Formula  Space group  Case  Functional  Remark  Result  measured
Hf<sub>2</sub>Sn<sub>3</sub>Se<sub>10</sub>  C2/m  -  r2SCAN+D3(BJ)  -  shear modulus (Hill average) 18.98 GPa; Young's modulus (Hill average) 47.39 GPa; Poisson's ratio (Hill average) 0.248  -
SrY<sub>3</sub>Zn<sub>4</sub>  P4/mmm  neutral strontium-on-yttrium antisite defect (Sr<sub>Y</sub>) (site 1 of 3), 32-atom simulation cell  r2SCAN+SOC  -  density of states within about 0.4 eV of the Fermi level 0.683 states/eV per atom  -
LaRhNiSnSb  Cmme  Bi substituting for Sb, 1 in 6  r2SCAN  -  lattice constant a 6.282 Å; lattice constant b 6.285 Å; lattice constant c 10.54 Å; mean distance from the doped site to its 5 nearest neighbours 2.698 Å; change in volume per atom 0.715 %  -
half-Heusler ZrPdGe  -  (110) facet, film thickness 4.3 Å  HISS  -  electron affinity 3.46 eV  -
SrPd6Sb4  P-6m2  -  PBEsol  -  lattice constant a 7.620 Å; lattice constant c 4.237 Å  -
Zr<sub>3</sub>O  P6<sub>3</sub>22  substitutional scandium impurity at the zirconium site (Sc<sub>Zr</sub>), 1 in every 18 substituted  BEEF-vdW  -  density of states within about 0.4 eV of the Fermi level 0.721 states/eV per atom  -
MgCd<sub>2</sub>STe<sub>2</sub>  P3m1  substitutional vanadium impurity at the cadmium site (next to 3 S and 1 Te), 1 in every 8 substituted  LDA  doubtful: the moment doesn't fit the electron count, so bands are partly filled on this k-mesh  net spin moment of the cell 2.89 μB; largest spin moment on one atom 2.348 μB  -
FrCuCl<sub>3</sub>  C2/c  -  r2SCAN+D3(BJ)  -  largest spin moment on one atom 0.582 μB  -
Ta3WMo2  P4/mmm  (110) surface, 6.8 Å film  PBEsol  -  density of states within about 0.2 eV of the Fermi level 1.074 states/eV per atom  -
Ti2TaIr  P4/mmm  (110) surface, 6.5 Å film  v2-sregTM  -  work function 4.54 eV  -
Ru<sub>2</sub>CoNi<sub>2</sub>Al<sub>5</sub>  P4mm  -  PBEsol  without LO-TO splitting  top optical phonon 394 cm⁻¹  -
Sc<sub>4</sub>PdZnAl<sub>2</sub>  R-3m  neutral scandium-on-zinc antisite defect (Sc<sub>Zn</sub>), 32-atom host supercell, chemical potentials taken from the elemental phases  r2SCAN-L  doubtful: it includes the strain energy of another functional's geometry  defect formation energy 1.13 eV  -
Cd2SSe  Pmm2  Bi substituting for S (site 2 of 2), 1 in 6  PBEsol  doubtful: the moment doesn't fit the electron count, so bands are partly filled on this k-mesh  net spin moment of the cell 0.670 μB; largest spin moment on one atom 0.183 μB  -
La<sub>2</sub>AuAl<sub>7</sub>  P4mm  neutral gold vacancy defect (Vac<sub>Au</sub>), 40-atom host supercell, chemical potentials taken from the elemental phases  optB88-vdW  doubtful: it includes the strain energy of another functional's geometry  defect formation energy 1.96 eV  -
MnCoSi<sub>2</sub>  C2/m  -  PBEsol  -  bulk modulus 252 GPa  -
Fe<sub>6</sub>B<sub>2</sub>Si  Immm  neutral silicon-on-boron antisite defect (Si<sub>B</sub>) (9-fold site), 36-atom simulation cell  PBEsol  -  mean outward shift of the defect site's first shell of neighbours 0.104 Å; largest shift of a host atom 0.164 Å  -
YGa<sub>5</sub>Al  P4/mmm  neutral interstitial gallium (Ga<sub>i</sub>), 28-atom host supercell, chemical potentials taken from the elemental phases  HSE06  doubtful: it includes the strain energy of another functional's geometry  defect formation energy 0.01 eV  -
IrCo2Al3  P4/mmm  In substituting for Ir, 1 in 4  HSE06  -  density of states within about 0.4 eV of the Fermi level 0.208 states/eV per atom; spin polarisation near the Fermi level 3.57 %; largest spin moment on one atom 1.170 μB  -
Ir<sub>3</sub>CuAl<sub>4</sub>  P4/mmm  (110) facet, film thickness 6.3 Å  HSE06  -  computed band gap 0.00 eV  -
Mg2Hf2Pt3  R-3m  (10-11) surface, 11.7 Å film  PBEsol  -  computed band gap 0.00 eV  -
PbCdSnS<sub>3</sub>  P3m1  (11-20) facet, film thickness 6.0 Å  MS0  doubtful: it includes the strain energy of another functional's geometry  surface energy 0.37 J/m²  -
Cr<sub>2</sub>NiB<sub>2</sub>  Immm  (100) facet, film thickness 10.6 Å  TM  -  computed band gap 0.00 eV  -
Cu<sub>2</sub>CdSiS<sub>3</sub>Se  Cm  substitutional tellurium impurity at the sulfur site (Te<sub>S</sub>) (site 1 of 2), 1 in every 12 substituted  MACE-MPA-0 (machine-learned potential)  -  substitution energy 0.97 eV  -
B19 TiPt  Pmma  -  PBEsol  -  density of states within about 0.2 eV of the Fermi level 0.978 states/eV per atom; mean Fermi velocity 3.498 10⁵ m/s  -
NaRaIrH<sub>6</sub>  F-43m  -  r2SCAN+rVV10+SOC  doubtful  hole mass (harmonic mean over directions) 5.799 m_e  -
ZrCoGa2  Cmcm  (001) surface, 9.5 Å film  r2SCAN  -  work function 4.31 eV  -
1T-vanadium disulfide  -  substitutional fluorine impurity at the sulfur site (F<sub>S</sub>), 5.56% F substitution  rVV10  -  lattice constant a 3.260 Å; lattice constant c 5.796 Å; mean distance from the doped site to its 3 nearest neighbours 2.222 Å; change in volume per atom 0.623 %  -
seligmannite CuPbAsS<sub>3</sub>  -  neutral arsenic-on-sulfur antisite defect (As<sub>S</sub>) (site 4 of 4), 24-atom simulation cell  PBEsol  doubtful: the moment doesn't fit the electron count, so bands are partly filled on this k-mesh  computed widest gap near the Fermi level 0.778 eV; computed gap between filled and empty levels 0.000 eV  undoped CuPbAsS3 (orthorhombic, Pmn21): band gap = 1.31 eV
MgPd<sub>2</sub>Zn  P4/mmm  (110) facet, film thickness 8.3 Å  PBEsol  -  surface energy 1.41 J/m²  -
ω-titanium  -  zirconium on a lattice site (Zr<sub>Ti</sub>) (14-fold site), 1 in every 36 substituted  PBEsol  -  substitution energy 0.26 eV  -
Hf2WIrO8  Cmmm  -  r2SCAN+D3(BJ)  -  largest spin moment on one atom 0.542 μB  -
PtPd<sub>6</sub>Cu  P4/mmm  substitutional silver impurity at the copper site (Ag<sub>Cu</sub>), 1 in every 4 substituted  r2SCAN+SOC  -  density of states within about 0.4 eV of the Fermi level 1.361 states/eV per atom  -